r2SCAN on HSE06 geometries gives the H_i–O_i pair in monoclinic hafnia (charge 0, spin 1/2, about C1 symmetry, nucleus: Hf with 7 O at 2.03 to 2.26 Å, 2.19 Å from the atom with the most spin) (remark: this charge is never the stable one; the isotropic part lacks core polarization) an isotropic ¹⁷⁷Hf hyperfine coupling a of -13.6 MHz and an axial ¹⁷⁷Hf hyperfine coupling b (A∥ = a + 2b) of -0.66 MHz.
DD-PBE0 on HSE06 geometries predicts that the point defect B_Si in hafnium silicate (HfSiO4) (I41/amd, #141) (charge +1, spin 1, about C2v symmetry, nucleus: Hf with 8 O at 2.07 to 2.46 Å, 2.46 Å from the atom with the most spin) (remark: a lower, rearranged state exists; the isotropic part lacks core polarization) has an isotropic ¹⁷⁷Hf hyperfine coupling a of -8.65 MHz and an axial ¹⁷⁷Hf hyperfine coupling b (A∥ = a + 2b) of -0.27 MHz.
PBEsol on HSE06 geometries predicts that the point defect Al_Hf in ordered Hf0.5Zr0.5O2 (Pc, #7) (polar orthorhombic phase, Hf and Zr in alternate (001) planes, charge +1, spin 1, about C1 symmetry, nucleus: Hf with 7 O at 2.02 to 2.23 Å, 3.73 Å from the atom with the most spin) (remark: a lower, rearranged state exists; the isotropic part lacks core polarization) has an isotropic ¹⁷⁷Hf hyperfine coupling a of -9.94 MHz and an axial ¹⁷⁷Hf hyperfine coupling b (A∥ = a + 2b) of -0.19 MHz.